DFT results

Formula  Symmetry  Case  Functional  Electron-phonon resistivity at 300 K [micro-ohm cm]  experiment
cubic Mo  Im-3m  external pressure of 15 GPa  PBEsol  4.5  Mo (Im-3m) at ambient pressure: resistivity 5.2 μΩ cm (bulk)
B2 CaCd  -  -  PBEsol  11.0  -
211 MAX phase Nb2AlC  -  -1.5% equibiaxial strain in (10-10)  PBEsol  15.1  unstrained Nb2AlC (P63/mmc): resistivity 29 μΩ cm (300 K)
AlB2-type VB2  P6/mmm  +2.25% shear strain between [0001] and [11-20]  r2SCAN  8.2  unstrained VB2 (P6/mmm): resistivity 13 μΩ cm